Calculated properties

YIr on ZnO(0001) by r2SCAN meta-GGA -> interface energy -2.07 J/m²
TiNi/CdZnTe₂(001) Schottky contact by r2SCAN meta-GGA -> interface energy 1.08 J/m²
ScB12 on GaN(10-10) by r2SCAN meta-GGA -> interface energy 1.78 J/m²
RhGe/3C-SiC(110) Schottky contact by r2SCAN meta-GGA -> interface energy 1.81 J/m²
RhSn₂/ZnSe(110) Schottky contact by r2SCAN meta-GGA -> interface energy 1.03 J/m²
Nb₃Ga/CdZnTe₂(001) Schottky contact by r2SCAN meta-GGA -> interface energy 0.76 J/m²
YGa/GaAs(110) Schottky contact by r2SCAN meta-GGA -> interface energy -0.56 J/m²
ScGe on SiGe(110) by r2SCAN meta-GGA -> interface energy 0.93 J/m²
ZrSi/Si(110) Schottky contact, with Ag segregated at the interface by r2SCAN meta-GGA -> interface energy 1.40 J/m²
MoNi4 on GaN(000-1) by r2SCAN meta-GGA -> interface energy 2.14 J/m²
HfSi on GaSb(110) by r2SCAN meta-GGA -> interface energy 1.07 J/m²
Sb/AlGaSb₂(110) Schottky contact by r2SCAN meta-GGA -> interface energy 0.50 J/m²